Formula  Space group  System  Functional  Remark  Result  experiment
In3NbS6  P2_1/m  -  r2SCAN+rVV10  -  largest atomic moment 0.41 μB; magnetisation 0.00 T; lead of parallel spins over the best other order -1 meV per magnetic atom  -
FeReF7  P-1  -  r2SCAN+U+rVV10  -  formation energy -2.40 eV per atom  -
Li3Mo4O5N3  P6_3mc  -  r2SCANh  -  theoretical band gap 1.13 eV  -
LiSr2IO6  I4/m  -  DFT (r2SCAN)  -  density 5.42 g/cm³; cohesive energy 4.37 eV/atom  -
NbO(SeO3)F  P3_1  -  r2SCAN+rVV10  -  formation energy -2.07 eV per atom  -
CuBi  Pmma  -  optB86b-vdW  -  net magnetic moment 0.00 μB per atom  -
Cu12GeV4S16(02-21)  R3m  -  DFT (r2SCAN)  -  surface energy 0.38 J/m²  -
AgSn2Bi3  P4/mmm  -  r2SCAN+rVV10  -  formation energy 0.18 eV per atom  -
CaB2O4  P6_3  -  DFT (r2SCAN)  -  formation energy -2.89 eV per atom  CaB2O4 (orthorhombic, Pbcn): formation enthalpy = -2031 kJ/mol
Zr3MoN5  Pnma  -  DFT (r2SCAN)  -  density 6.95 g/cm³; energy above competing phases 62 meV/atom; cohesive energy 6.65 eV/atom; states at Fermi level 0.12 per eV per atom  -
Fe10V9O30  P1  -  r2SCAN+U  -  largest atomic moment 3.88 μB; magnetisation 0.81 T; lead of parallel spins over the best other order -136 meV per magnetic atom  -
InSn2Sb  Pmma  -  r2SCAN+rVV10  -  density 5.58 g/cm³; energy above competing phases 92 meV/atom; cohesive energy 3.10 eV/atom; states at Fermi level 0.16 per eV per atom  -
SrY2ZnO5  Pnma  -  DFT (r2SCAN)  -  volume 14.9 Å³ per atom  -
Rh2Zn2H  Cmce  -  DFT (r2SCAN)  -  volume 11.4 Å³ per atom  -
V33Cr3B16As6  I4  -  DFT (r2SCAN)  -  net magnetic moment 0.00 μB per atom  -
ScO  C2/m  -  a learned potential, on a structure that the potential relaxed and DFT didn't  -  volume by a learned potential, on a structure that it relaxed and DFT didn't 12.68 Å³ per atom; formation energy by a learned potential, on a structure that it relaxed and DFT didn't -3.118 eV per atom; energy above rivals by a learned potential, on a structure that it relaxed and DFT didn't 191 meV per atom  -
double perovskite Sr2MnMoO6  P2_1/c  -  r2SCAN+U  -  theoretical band gap 1.34 eV  -
Ta4FeSi  P4/mcc  -  DFT (r2SCAN)  -  bulk modulus 219 GPa  -
Nb6Si  P6_3/mmc  -  DFT (r2SCAN)  -  density 7.91 g/cm³; energy above competing phases 143 meV/atom; cohesive energy 6.32 eV/atom; states at Fermi level 0.79 per eV per atom  -
Ca2NbVO6  P2_1/c  -  r2SCAN+U  -  volume 11.6 Å³ per atom  -
La3MnN5  I4/mcm  -  DFT (r2SCAN)  -  volume 14.7 Å³ per atom  -
PbNiF6  Fm-3m  -  DFT (r2SCAN)  -  net magnetic moment 0.00 μB per atom  -
CuNi2PtO5  P2_1/m  -  r2SCAN+U  the magnetic order is undecided  net magnetic moment 0.11 μB per atom  -
CoPd2Se2  Ibam  double counting: fixed, bands: pbesol, kelvin: 600  PBEsol+DMFT at 600 K with a fixed double counting, paramagnetic  -  paramagnet's gap by DMFT 0.0 eV; mass enhancement by DMFT 1.33; electronic heat capacity coefficient γ by DMFT, per formula unit 10.3 mJ/(mol K²); paramagnet's largest lasting local moment along one axis by DMFT 0.26 μB; largest instantaneous local moment along one axis by DMFT 1.49 μB  -
Hf2Se5  R-3m  -  r2SCAN+rVV10  -  volume 24.9 Å³ per atom  -
LaTcO2N  Pna2_1  -  hybrid DFT (HSE06)  -  largest atomic moment 1.23 μB; magnetisation 0.00 T  -
TiCu4As2P2  I4/mmm  -  r2SCAN+rVV10  the magnetic order is undecided  net magnetic moment 0.00 μB per atom  -
Hf3PtC2  P6_3/mmc  -  DFT (r2SCAN)  -  net magnetic moment 0.00 μB per atom  -
Cu2TiO4F2  C2/c  ISPIN = 1  DFT (r2SCAN)  -  density 3.84 g/cm³; cohesive energy 4.60 eV/atom  -
Ti2O3(SO4)  C2/c  -  r2SCAN+rVV10  -  formation energy -2.58 eV per atom  -
MgGe2Se5  Pnma  -  r2SCAN+rVV10  -  density 4.48 g/cm³; energy above competing phases 37 meV/atom; cohesive energy 3.50 eV/atom  -
La5Th8PuAm  P3m1  -  DFT (r2SCAN)  -  largest atomic moment 7.11 μB; magnetisation 0.00 T; size of the spin polarisation at Fermi level 0.00 %; lead of parallel spins over the best other order -5 meV per magnetic atom  -